{"compound": "Al(acac)I2* → AlI2* + acac* on the Al/Co-terminated CoAl(110) surface", "system": "acac: acetylacetonate", "method": "harmonic transition-state theory on r2SCAN+rVV10//rev-vdW-DF2", "remark": "the same calculation in rev-vdW-DF2 missed its lab check on barriers; a bond is so stretched that an adsorbate may be little more than its pieces; the program warned about an electronic state; the barrier may be far too high, as the path may not begin at the reactant's lowest pose; the slab's lower magnetic state isn't used", "300 °C reverse rate constant per site at unit coverages, log10(k/s⁻¹)": 5.6}
{"compound": "the reaction Rh(MeCp)(chd)* + O* → Rh(cyclo[CH2CHCHCHCHCH])(MeCp)* + OH* on Rh(211)", "system": "chd: 1,3-cyclohexadiene", "method": "harmonic transition-state theory on rev-vdW-DF2", "remark": "this method missed its lab check on barriers; a bond is so stretched that an adsorbate may be little more than its pieces", "300 °C reverse rate constant per site at unit coverages, log10(k/s⁻¹)": -15.5}
{"compound": "reaction Ta(CO)* → Ta* + CO* on N-terminated ε-TaN(10-11)", "method": "harmonic transition-state theory on RPBE//rev-vdW-DF2", "remark": "a lower minimum than the products' lies just after the saddle", "300 °C reverse rate constant per site at unit coverages, log10(k/s⁻¹)": 13.1}
{"compound": "reaction Ir(MeCp)(chd)* → Ir(cyclo[C(CH2)CHCHCHCH])(chd)* + H* on Ir(211)", "system": "chd: 1,3-cyclohexadiene", "method": "harmonic transition-state theory on RPBE//rev-vdW-DF2", "remark": "a pose with a barely broken bond is lower", "300 °C reverse rate constant per site at unit coverages, log10(k/s⁻¹)": -7.1}
{"compound": "H loss from SiH3Cl* to form SiH2Cl* and H* on the Si-terminated (111) facet of C54-type TiSi2 already bearing 10.3 Cl adatoms per nm²", "system": "simulation cell of 1.36 nm² in the surface plane", "method": "harmonic transition-state theory on optB88-vdW//rev-vdW-DF2", "remark": "the same calculation in rev-vdW-DF2 missed its lab check on clean surfaces' barriers; the surface itself rearranges; the layer rearranges into a lower form than its reference; an adsorbed state may be short-lived; the layer has a lower arrangement that the search missed; counts from the reactant's rearranged layer; the top may be too high, as its layer is in a higher form than the reactant's; may include a further rebuilding of the surface", "300 °C reverse rate constant per site at unit coverages, log10(k/s⁻¹)": -0.6}
{"compound": "BH2F* dissociation to BHF* + H* at the (110) surface of molybdenum", "method": "harmonic transition-state theory on rev-vdW-DF2", "remark": "this method missed its lab check on barriers", "300 °C reverse rate constant per site at unit coverages, log10(k/s⁻¹)": 9.1, "log10 of the fraction of gas-phase collisions with the surface that lead to reaction at 300 °C": 0.0}
{"compound": "N–O bond cleavage in adsorbed NO, leaving N* and O*, on CoSi2(111) with Si termination", "method": "harmonic transition-state theory on optB88-vdW//rev-vdW-DF2", "remark": "the same calculation in rev-vdW-DF2 missed its lab check on barriers; the surface itself rearranges", "300 °C reverse rate constant per site at unit coverages, log10(k/s⁻¹)": -3.3}
{"compound": "reaction cyclo[CH(SiH3)CHCHCHCH]* → (Cp)* + SiH3* on Sc/Si-terminated ScSi(010) (axes c < a < b)", "method": "harmonic transition-state theory on r2SCAN+rVV10//rev-vdW-DF2", "remark": "the same calculation in rev-vdW-DF2 missed its lab check on barriers", "300 °C reverse rate constant per site at unit coverages, log10(k/s⁻¹)": 1.2, "log10 of the fraction of gas-phase collisions with the surface that lead to reaction at 300 °C": 0.0}
{"compound": "the reaction CO2* → CO* + O* on Ni-terminated δ-Ni2Si(100) (axes b < a < c)", "method": "harmonic transition-state theory on RPBE//rev-vdW-DF2", "300 °C reverse rate constant per site at unit coverages, log10(k/s⁻¹)": -1.3, "log10 of the fraction of gas-phase collisions with the surface that lead to reaction at 300 °C": -9.9}
{"compound": "surface reaction I2* → 2 I* over the Si-terminated (10-12) plane of TaSi2", "method": "harmonic transition-state theory on rev-vdW-DF2", "remark": "this method missed its lab check on barriers; the surface itself rearranges; the saddle is mainly another motion than the bond's breaking", "300 °C reverse rate constant per site at unit coverages, log10(k/s⁻¹)": -10.0}
{"compound": "decomposition AlH(CH3)2Cl* → Al(CH3)2Cl* + H* over Al-terminated γ-TiAl(110)", "method": "harmonic transition-state theory on rev-vdW-DF2", "remark": "this method missed its lab check on barriers; the saddle has no imaginary mode on a rigid slab", "300 °C reverse rate constant per site at unit coverages, log10(k/s⁻¹)": 7.7}
{"compound": "CCCC dissociation into CCC and atomic C on the Al-terminated (001) surface of θ-CuAl2", "method": "harmonic transition-state theory on RPBE//rev-vdW-DF2", "remark": "the surface itself rearranges; a much lower path may exist", "300 °C reverse rate constant per site at unit coverages, log10(k/s⁻¹)": 0.3}
{"compound": "loss of one F atom from adsorbed AlFI3 to the Al/Ir-terminated IrAl(110) surface, leaving AlI3* and F*", "method": "harmonic transition-state theory on r2SCAN+rVV10//rev-vdW-DF2", "remark": "the same calculation in rev-vdW-DF2 missed its lab check on barriers; the barrier may be far too high, as the path may not begin at the reactant's lowest pose; only an estimate, as no saddle converged", "300 °C reverse rate constant per site at unit coverages, log10(k/s⁻¹)": 6.1}
{"compound": "SiFI2* → SiI2* + F* on the Si-terminated NbSi2(10-12) surface", "method": "harmonic transition-state theory on optB88-vdW//rev-vdW-DF2", "remark": "the same calculation in rev-vdW-DF2 missed its lab check on barriers; the surface itself rearranges", "300 °C reverse rate constant per site at unit coverages, log10(k/s⁻¹)": 9.1}
{"compound": "SiHI2* dissociation to SiHI* + I* at the (111) surface of copper", "method": "harmonic transition-state theory on RPBE//rev-vdW-DF2", "remark": "no saddle, as the path falls straight to the products; a reactant or product has no intact minimum", "300 °C reverse rate constant per site at unit coverages, log10(k/s⁻¹)": 9.5}
{"compound": "the reaction MoF6* + H* → MoF5* + HF* on Mo/N-terminated β-Mo2N(001)", "method": "harmonic transition-state theory on r2SCAN+rVV10//rev-vdW-DF2", "remark": "the same calculation in rev-vdW-DF2 missed its lab check on barriers; may include the slab's own magnetism; the saddle has no imaginary mode on a rigid slab; a lower path, on which other bonds change too, may exist; a lower minimum than the products' lies just after the saddle", "300 °C reverse rate constant per site at unit coverages, log10(k/s⁻¹)": -8.8}
{"compound": "SiH3OH* dissociation to SiH2OH* + H* at the (10-11) surface of ruthenium", "method": "harmonic transition-state theory on RPBE//rev-vdW-DF2", "remark": "it probably has a faster way to split; no saddle, as the path falls straight to the products; a reactant or product has no intact minimum; further bonds break past the saddle", "300 °C reverse rate constant per site at unit coverages, log10(k/s⁻¹)": 4.7}
{"compound": "NH3* + F* → NH2* + HF* on NiSi(111) (Ni/Si termination)", "method": "harmonic transition-state theory on rev-vdW-DF2", "remark": "this method missed its lab check on barriers; a lower minimum than the products' lies just after the saddle", "300 °C reverse rate constant per site at unit coverages, log10(k/s⁻¹)": 11.8}
{"compound": "bond scission in SiHI2* yielding SiHI* + I* on Si-terminated TiSi(210) (axes chosen so that b < c < a)", "method": "harmonic transition-state theory on r2SCAN+rVV10//rev-vdW-DF2", "remark": "the same calculation in rev-vdW-DF2 missed its lab check on barriers; the path may not begin at the reactant's pose", "300 °C reverse rate constant per site at unit coverages, log10(k/s⁻¹)": 11.2}
{"compound": "step in which adsorbed Al(C2H5)3I and adsorbed ScI2 react to give adsorbed Al(C2H5)2I and adsorbed Sc(C2H5)I2 on Al/Sc-terminated Al3Sc(111)", "method": "harmonic transition-state theory on RPBE//rev-vdW-DF2", "remark": "an adsorbate has partly split; the saddle is only one stage's, and another may be higher; DFT didn't follow the whole path", "300 °C reverse rate constant per site at unit coverages, log10(k/s⁻¹)": 4.6}
{"compound": "elementary step SiCl3N(C(CH3)(NCH3))(CH3)* → Cl* + SiCl2N(C(CH3)(NCH3))(CH3)* over Si-terminated RhSi(011) (structure type MnP, b < a < c setting)", "method": "harmonic transition-state theory on optB88-vdW//rev-vdW-DF2", "remark": "the same calculation in rev-vdW-DF2 missed its lab check on barriers; the saddle is mainly another motion than the bond's breaking", "300 °C reverse rate constant per site at unit coverages, log10(k/s⁻¹)": -6.4, "log10 of the fraction of gas-phase collisions with the surface that lead to reaction at 300 °C": 0.0}
{"compound": "reaction Pt(CH3)2(Cp)* → Pt(CH3)2* + (Cp)* on Si-terminated PtSi(011) (axes b < a < c)", "method": "harmonic transition-state theory on rev-vdW-DF2", "remark": "this method missed its lab check on barriers; a pose with a barely broken bond is lower; the barrier may be far too high, as the path may not begin at the reactant's lowest pose", "300 °C reverse rate constant per site at unit coverages, log10(k/s⁻¹)": 4.7}
{"compound": "MoO2Cl2* dissociation into MoO2Cl* and Cl* on the Si-terminated (112) surface of tetragonal MoSi2 with 12.1 preadsorbed O atoms per nm²", "system": "simulation cell of 1.24 nm² in the surface plane", "method": "harmonic transition-state theory on r2SCAN+rVV10//rev-vdW-DF2", "remark": "the same calculation in rev-vdW-DF2 missed its lab check on clean surfaces' barriers; the surface itself rearranges; the layer rearranges into a higher form than its reference, and a lower one may exist; the layer has a lower arrangement that the search missed; the saddle has no imaginary mode on a rigid slab; may include a further rebuilding of the surface; DFT didn't follow the whole path", "300 °C reverse rate constant per site at unit coverages, log10(k/s⁻¹)": -4.8}
{"compound": "Al(CH3)2Cl* dissociation to Al(CH3)2* + Cl* at the (111) surface of nickel", "method": "harmonic transition-state theory on rev-vdW-DF2", "remark": "this method missed its lab check on barriers; the path may not begin at the reactant's pose; it probably has a faster way to split", "300 °C reverse rate constant per site at unit coverages, log10(k/s⁻¹)": 10.6, "log10 of the fraction of gas-phase collisions with the surface that lead to reaction at 300 °C": 0.0}
{"compound": "CH3C(CH2)CH3(ads) → CH3CCH3(ads) + CH2(ads) on Si-terminated t-WSi2(112)", "method": "harmonic transition-state theory on rev-vdW-DF2", "remark": "this method missed its lab check on barriers; the surface itself rearranges", "300 °C reverse rate constant per site at unit coverages, log10(k/s⁻¹)": 2.6}
{"compound": "the reaction cyclo[C(CH)CCCHCH]* → CHC(C)CHCHC* on Si-terminated NiSi2(111)", "method": "harmonic transition-state theory on optB88-vdW//rev-vdW-DF2", "remark": "the same calculation in rev-vdW-DF2 missed its lab check on barriers; the surface itself rearranges; the saddle has no imaginary mode on a rigid slab", "base-10 logarithm of the reverse reaction rate constant in s⁻¹ at 300 °C": 2.9}
{"compound": "*Al(C2H5)3 + *RuCl4 → *Al(C2H5)3Cl + *RuCl3 on Al-terminated RuAl(100)", "method": "harmonic transition-state theory on RPBE//rev-vdW-DF2", "remark": "a pose with a barely broken bond is lower; a bond is so stretched that an adsorbate may be little more than its pieces; close to its periodic image, so may depend on the cell's size; only an estimate, as no saddle converged", "300 °C reverse rate constant per site at unit coverages, log10(k/s⁻¹)": 1.9}
{"compound": "CH3NH2* → CH3NH* + H* on the Al-terminated Al3Ta(110) surface", "method": "harmonic transition-state theory on rev-vdW-DF2", "remark": "this method missed its lab check on barriers; a lower minimum than the products' lies just after the saddle", "300 °C reverse rate constant per site at unit coverages, log10(k/s⁻¹)": 2.2}
{"compound": "splitting of surface-bound SiH3N(C(CH3)(NCH3))(CH3) into surface-bound SiH2N(C(CH3)(NCH3))(CH3) and one hydrogen adatom on the (0001) face of cobalt", "method": "harmonic transition-state theory on RPBE//rev-vdW-DF2", "remark": "it probably has a faster way to split; only an estimate, as no saddle converged; a reactant or product has no intact minimum", "300 °C reverse rate constant per site at unit coverages, log10(k/s⁻¹)": 3.9}
{"compound": "Al(CH3)Br* dissociation to Al(CH3)* + Br* at the (110) surface of tungsten", "method": "harmonic transition-state theory on r2SCAN+rVV10//rev-vdW-DF2", "remark": "the same calculation in rev-vdW-DF2 missed its lab check on barriers", "300 °C reverse rate constant per site at unit coverages, log10(k/s⁻¹)": 8.6}
{"compound": "Cl ligand transfer (C5H5)TiCl3(a) + Al(CH3)2(a) → (C5H5)TiCl2(a) + Al(CH3)2Cl(a) on the (110) face of Al3Ti terminated by aluminum", "method": "harmonic transition-state theory on r2SCAN+rVV10//rev-vdW-DF2", "remark": "the same calculation in rev-vdW-DF2 missed its lab check on barriers; an adsorbate has partly split; may include the slab's own magnetism; further bonds break past the saddle", "300 °C reverse rate constant per site at unit coverages, log10(k/s⁻¹)": 5.5}
{"compound": "reaction CHC* → CH* + C* on Co/Si-terminated CoSi(100) precovered with 12.8 Si per nm²", "system": "simulation cell of 1.17 nm² in the surface plane", "method": "harmonic transition-state theory on rev-vdW-DF2", "remark": "this method missed its lab check on clean surfaces' barriers; the surface itself rearranges; the barrier may be too high, as the path starts above the reactants' lowest state; the products may have a lower form, or attract", "300 °C reverse rate constant per site at unit coverages, log10(k/s⁻¹)": 6.2}